Simulation summary

With PBEsol ΔSCF on r2SCAN+rVV10 geometries, we obtain for an O atom (in C2H5O; bonded to C, and to Al of the surface) of reacted EtOH (split into C2H5O (on Al) and H (on N)) on clean AlN(10-10) surface (surface concentration Γ = 1.08 nm⁻²) (remark: its lab check passed, but had no case like this; other products may be lower) an E_B(O 1s) (adsorbate-free surface E_vac = 0, calibrated to one experimental line) of 535.71 eV.
Calculations on a substrate-free HfO2 film with a thickness of 5 cation layers, cut parallel to the (111) plane of the polar Pca21 crystal (polarization along c, 1 NH2⁻ adsorbed on the positive surface and 1 H⁺ on the negative surface per 45 Å² cell) with r2SCAN+rVV10 (remark: not checked against measurements) yield a longitudinal surface stress along the 7.11 Å edge of the surface cell (negative if compressive) of 5.56 N/m, a τ_⊥ (surface stress normal to the 7.11 Å cell edge, tension positive) of 2.68 N/m and an unsigned shear surface stress along the cell's 7.11 Å side of 0.03 N/m.
Calculations on a surface O atom (bonded to Si, and to Hf of the adsorbate; 0.3 Å below the adsorbate-free surface's top heavy atom) beside the adsorbed product of the step O-HfCl(OH)2* + H2O → O-Hf(OH)3* + HCl (earlier: HfCl4 binds at O-H and loses Cl as HCl, then H2O replaces the grafted group's Cl with OH, releasing HCl (twice)) on (101) face of alpha-cristobalite SiO2 carrying 4.9 hydroxyls per square nanometre as single silanols (surface concentration Γ = 0.61 nm⁻²) with r2SCAN ΔSCF on r2SCAN+rVV10 geometries (remark: its lab check passed, but had no case like this; the product may have lower forms) yield an E_B(O 1s) (adsorbate-free surface E_vac = 0, calibrated to one experimental line) of 537.18 eV, an O 1s binding energy shift relative to the substrate peak of -0.79 eV, an initial-state term of ΔE_B(O 1s) relative to the substrate line of -0.33 eV and a final-state term of ΔE_B(O 1s) relative to the substrate peak of -0.46 eV.
With LC-ωPBE-D3(BJ)/SMD//B3LYP-D4 with no outer waters, we obtain for the aqueous conversion of [SbF(OH)4]²⁻ (distorted square pyramidal, singlet) to [SbOF(OH)2]²⁻ (seesaw, singlet) (reaction balanced with liquid water) (remark: not checked against measurements) a ΔG⦵ at 25 °C of -3.8 kJ mol⁻¹.
With ωB97X-D3(BJ), we obtain for the transition state of the gas-phase reaction HfCp2Cl2 + cyclo[OSiH2OSiH2] → Hf(OSiH2OSiH2Cl)Cp2Cl (singlet path; second reactant: a molecular model of a siloxane ring of two Si; surface modeled: silica) a Si-Cl distance (forming bond) of 2.21 Å and a forming-bond Si-Cl Mayer BO of 0.80.
With HSE06 on r2SCAN+rVV10 geometries, we obtain for a freestanding ZrO2 membrane with (-111) faces and 2 cation layers, derived from the monoclinic P21/c polymorph (lateral cell dimensions optimized, as-cut areas used, no adsorbates) (remark: not checked against measurements; the k-mesh can miss a band edge) a bulk-referenced electron affinity (average of the two surfaces) of 2.61 eV.
Calculations on the etch step I(g) → I (on its neighbour Si), with the surface's Si-Si parted (the first reaction of I• near the Si-Si chain bond of (*Si)(*SiH)2SiI) on Si(110) with one H bonded to every outermost Si atom (in-plane supercell area: 1.25 nm2) with transition-state theory on HSE06-D3(BJ)//r2SCAN+rVV10 with a ωB97M-V cluster correction (remark: r2SCAN+rVV10 missed its lab check on barriers; a barrierless path may exist; another bond may react more easily; semilocal DFT tends to lower or remove radicals' barriers) yield a common logarithm of the elementary-step rate constant in s⁻¹ at 25 °C, referenced to the adsorbed state of 7.2, a common logarithm of the elementary-step rate constant in s⁻¹ at 250 °C, referenced to the adsorbed state of 9.6 and a common logarithm of the elementary-step rate constant in s⁻¹ at 600 °C, referenced to the adsorbed state of 10.9.
With HSE06 (relaxed in HSE06), we obtain for one added water molecule (whole or as two hydroxyls) in amorphous In-Zn oxide (In:Zn = 1:3) (at a site beside a void where it rests at charge 0 as two hydroxyls, with O bonded to Zn at 2.00 Å, Zn at 2.20 Å, In at 2.30 Å, and O bonded to Zn at 2.04 Å, Zn at 2.15 Å, Zn at 2.19 Å, Fermi level at the conduction band minimum, against water vapour) (remark: a learned potential made the glass; not checked against measurements, and a related check on crystals missed; without dispersion; one site in one model) a formation energy in charge state 0 of -0.81 eV.
Calculations on Mg and Hf co-doped wurtzite AlN (12.5% and 12.5% of cation sites, respectively) (zero external stress, random alloy modelled by one Al36Mg6Hf6N48 SQS, no domain walls) with LDA (remark: not checked against measurements) yield an elastic stiffness coefficient c11 (Voigt notation) of 328 GPa, an elastic stiffness coefficient c12 (Voigt notation) of 148 GPa, an elastic stiffness coefficient c13 (Voigt notation) of 127 GPa, an elastic stiffness coefficient c33 (Voigt notation) of 230 GPa and an elastic stiffness coefficient c44 (Voigt notation) of 103 GPa.
Calculations on an O atom (neighbours Ga at 1.91 Å (which has 3 O), Zn at 1.99 Å (4 O), Zn at 2.06 Å (5 O), Zn at 2.12 Å (5 O); 2.01 Å from the defect) at an O vacancy (charge +1; the missing O was bonded to 2 In and 1 Ga; nearest metals Ga at 1.3 Å, In at 2.3 Å, In at 3.0 Å, Zn at 3.1 Å and Zn at 3.6 Å) in amorphous InGaZnO4 quenched at 270 K/ps with r²SCAN (remark: not checked against measurements; a learned potential made the glass; it may ionize in a larger cell; this form is never the stable one in HSE06) yield an A_iso(¹⁷O) of -71.0 MHz, a smallest-magnitude ¹⁷O A-tensor principal component of -58.0 MHz, an intermediate-magnitude principal component of the oxygen-17 hyperfine interaction of -59.0 MHz and a largest-magnitude ¹⁷O A-tensor principal component of -95.0 MHz.
With r2SCAN+rVV10, we obtain for an isolated slab with 2 metal-atom layers built from bulk P42/nmc Hf0.5Zr0.5O2 in the (110) orientation (hafnium and zirconium occupying alternate planes, nothing adsorbed, symmetry not allowed to lower, indexed using cell edges of 3.6, 3.6 and 5.2 Å) (remark: not checked against measurements; keeps its phase only while its symmetry is held) a surface energy (mean of both faces) of 3.3 J/m^2, an energy with respect to the bulk monoclinic (P21/c) phase of 2760.1 meV per cation, an energy relative to the most stable structure found for this film of 1386 meV per cation and a magnitude of the vacuum-level step across the film of 0.00 eV.
With r²SCAN, we obtain for monoclinic P21/c HfO2 with 9.38% cation-site Sr doping and 4.69% of O sites vacant for charge compensation (zero pressure, one Hf29Sr3O61 SQS) a mean static k value at fixed strain of 17.7, a lowest principal static dielectric constant at constant strain of 15.3, an ε_2^S (static, ε_1^S ≤ ε_2^S ≤ ε_3^S, principal values) of 18.3 and a greatest principal value of the static relative permittivity tensor at zero strain change of 19.6.